Calculated properties

With DFT-r2SCAN, we obtain for palladium ditelluride (PdTe2) (P-3m1) a highest Γ-point phonon frequency without LO–TO splitting of 179 cm^-1.
With DFT-r2SCAN, we obtain for Co3Ni (I4/mmm) a highest Γ-point phonon frequency without LO–TO splitting of 265 cm^-1.
Calculations on Fe2PdSb6 (P21) with r2SCAN+rVV10 yield a highest Γ-point phonon frequency without LO–TO splitting of 271 cm^-1.
Calculations on Sc3MnC4 (Immm) with DFT-r2SCAN yield a highest Γ-point phonon frequency without LO–TO splitting of 1032 cm^-1.
With DFT-r2SCAN, we obtain for Ni2Pd3Cu (P-3m1) a highest Γ-point phonon frequency without LO–TO splitting of 243 cm^-1.